Simulation summary

| Compound | Symmetry | Functional | Alloy formation enthalpy from the P$\bar{1}$ parent compounds Ba$_{3}$B$_{6}$Ge$_{2}$O$_{16}$ and Ba$_{3}$B$_{6}$Sn$_{2}$O$_{16}$ [meV/atom] |
|---|---|---|---|
| Ba3B6SnGeO16 | P1 | PBEsol | 7.257 |